Simulation summary

crystal; space group; theory; result
HfZr4C4; I4/m; DFT (r2SCAN); "closest Zr–C contact distance 2.24 Å; closest Hf–C contact distance 2.31 Å"
Ba3Mg3Zn2; Cmcm; DFT (r2SCAN); "distance between nearest zinc atoms 2.46 Å; closest Mg–Zn contact distance 2.82 Å; closest Ba–Zn contact distance 3.51 Å; closest Ba–Mg contact distance 3.57 Å"
Ag3HfBr8; C222; r2SCAN+rVV10; "closest Hf–Br contact distance 2.61 Å; closest Ag–Br contact distance 2.67 Å"
SrMoF5; C2/c; r2SCAN+U; "closest Mo–F contact distance 2.03 Å; closest Sr–F contact distance 2.46 Å"
Ba2GdNpO6; Fm-3m; r2SCAN+U; "closest Np–O contact distance 2.13 Å; closest Gd–O contact distance 2.26 Å; closest Ba–O contact distance 3.11 Å"
Ti2RhCu3; Fddd; DFT (r2SCAN); "distance between nearest copper atoms 2.54 Å; closest Ti–Rh contact distance 2.59 Å"
Li8FeO6; P-1; r2SCAN+U; "closest Li–O contact distance 1.85 Å; closest Fe–O contact distance 1.90 Å"
Ba2CuWO6; C2; r2SCAN+U; "closest W–O contact distance 1.88 Å; closest Cu–O contact distance 1.96 Å; closest Ba–O contact distance 2.69 Å"
MgAg4Zn2Ga2; C2/m; DFT (r2SCAN); "distance between nearest zinc atoms 2.67 Å; distance between nearest gallium atoms 2.68 Å; closest Ag–Zn contact distance 2.77 Å; closest Mg–Ag contact distance 2.83 Å"
C10H14Br2Ru; P-1; r2SCAN+rVV10; "closest C–H contact distance 1.08 Å; distance between nearest carbon atoms 1.41 Å; closest Ru–C contact distance 2.16 Å; closest Ru–Br contact distance 2.53 Å"
MnSi2; I4/mmm; DFT (r2SCAN); "distance between nearest silicon atoms 2.37 Å; closest Mn–Si contact distance 2.46 Å"
CdIBr2; P-1; r2SCAN+rVV10; "distance between nearest iodine atoms 2.68 Å; closest Cd–Br contact distance 2.74 Å"
Ag2MgTeSe4; Imma; DFT (r2SCAN); "closest Mg–Se contact distance 2.75 Å; closest Ag–Se contact distance 2.80 Å; closest Te–Se contact distance 2.83 Å"
Hf4S; P2/c; DFT (r2SCAN); closest Hf–S contact distance 2.50 Å
NbRh3Zn2; Cmmm; DFT (r2SCAN); "closest Nb–Rh contact distance 2.58 Å; closest Rh–Zn contact distance 2.60 Å"
Pd2AgZn3; P4/mmm; DFT (r2SCAN); "closest Pd–Zn contact distance 2.63 Å; closest Ag–Zn contact distance 2.76 Å"
La4Bi3Se; P2/c; r2SCAN+rVV10; "closest La–Se contact distance 3.18 Å; closest La–Bi contact distance 3.24 Å"
Sc5Ni2; C2/c; DFT (r2SCAN); closest Sc–Ni contact distance 2.51 Å
PbPrO2Cl; P21/m; DFT (r2SCAN); "closest Pb–O contact distance 2.33 Å; closest Pr–O contact distance 2.33 Å; closest Pr–Cl contact distance 2.95 Å"
B2TeO5; C2/c; r2SCAN+rVV10; "closest B–O contact distance 1.35 Å; closest Te–O contact distance 1.93 Å"
Ti3O; P312; DFT (r2SCAN); closest Ti–O contact distance 2.11 Å
Hf2Fe3Ir; R-3m; DFT (r2SCAN); "distance between nearest iron atoms 2.49 Å; closest Fe–Ir contact distance 2.56 Å; closest Hf–Ir contact distance 2.93 Å"
LaCoSn3; Cmmm; DFT (r2SCAN); "closest Co–Sn contact distance 2.49 Å; closest La–Sn contact distance 3.37 Å"
Ca3Rh2Sn7; Cmmm; DFT (r2SCAN); "closest Rh–Sn contact distance 2.56 Å; closest Ca–Sn contact distance 3.28 Å"